First-principles data

Mg₃AmP₃ in P6₃/mmc was studied in DFT (r2SCAN), where its C_abs/V of a small sphere in water (400–700 nm) equals 6.3 μm²/μm³ and its C_abs/V of a small sphere in water (700–1350 nm) equals 6.1 μm²/μm³.

Within DFT (r2SCAN), Rh₂SrAs₂ in P4/nmm is found to have a C_abs/V of a small sphere in water (400–700 nm) of 27 μm²/μm³ and a C_abs/V of a small sphere in water (700–1350 nm) of 6.6 μm²/μm³.

Ca2MgPd4Si3 in P-4m2 was studied in DFT (r2SCAN), where its C_abs/V of a small sphere in water (400–700 nm) equals 34 μm²/μm³ and its C_abs/V of a small sphere in water (700–1350 nm) equals 5.4 μm²/μm³.

Within DFT (r2SCAN), In₂Ca₃Si₄ in C2/m is found to have a C_abs/V of a small sphere in water (400–700 nm) of 9.8 μm²/μm³ and a C_abs/V of a small sphere in water (700–1350 nm) of 3.1 μm²/μm³.

Pt12In3Al in P4/mmm was studied in DFT (r2SCAN), where its C_abs/V of a small sphere in water (400–700 nm) equals 12 μm²/μm³ and its C_abs/V of a small sphere in water (700–1350 nm) equals 4.1 μm²/μm³.

Au₁₅Pd₂Sr₂ in R3̄m was studied in DFT (r2SCAN), where its C_abs/V of a small sphere in water (400–700 nm) equals 24 μm²/μm³ and its C_abs/V of a small sphere in water (700–1350 nm) equals 5.6 μm²/μm³.

Within DFT (r2SCAN), Cu₂YLa₂ in P4/mbm is found to have a C_abs/V of a small sphere in water (400–700 nm) of 27 μm²/μm³ and a C_abs/V of a small sphere in water (700–1350 nm) of 4.1 μm²/μm³.

ZnCu₂Y₃ in P3̄m1 was studied in DFT (r2SCAN), where its C_abs/V of a small sphere in water (400–700 nm) equals 24 μm²/μm³ and its C_abs/V of a small sphere in water (700–1350 nm) equals 8.6 μm²/μm³.

Within DFT (r2SCAN), In₃Rh₂MgCa₂ in Cm is found to have a C_abs/V of a small sphere in water (400–700 nm) of 22 μm²/μm³ and a C_abs/V of a small sphere in water (700–1350 nm) of 5.6 μm²/μm³.

Within DFT (r2SCAN), In₂Ag₅O₆ in P3̄1m is found to have a C_abs/V of a small sphere in water (400–700 nm) of 9.5 μm²/μm³ and a C_abs/V of a small sphere in water (700–1350 nm) of 7.0 μm²/μm³.

Within DFT (r2SCAN), Al₃Ir₄Mg in P4/mmm is found to have a C_abs/V of a small sphere in water (400–700 nm) of 17 μm²/μm³ and a C_abs/V of a small sphere in water (700–1350 nm) of 9.0 μm²/μm³.

Sc₄SiS₂ in Cmcm was studied in DFT (r2SCAN), where its C_abs/V of a small sphere in water (400–700 nm) equals 19 μm²/μm³ and its C_abs/V of a small sphere in water (700–1350 nm) equals 9.3 μm²/μm³.